First-principles data

VAsO4 [I41md]
functional: HSE06
theoretical energy band gap: 1.5 eV

tetragonal Ca$_2$Sc$_2$CSb$_2$ [I4/mmm, #139]
functional: r2SCAN+rVV10
net spin moment: 0.0 μ_B/atom